| formula | case | functional | remark | spacing of the (q/q−1) and (q+1/q) charge transition levels, U_eff = ε(q/q−1) − ε(q+1/q), at q = 0 [eV] |
|---|---|---|---|---|
| substitutional O_N near the interface of SiO2 on a Si3N4 substrate | d = 0.5 Å from interface 2 into a-Si3N4, local coordination 3 × Si | DFT (r2SCAN) | one site in one model; the same calculation in HSE06 missed its lab check | 0.59 |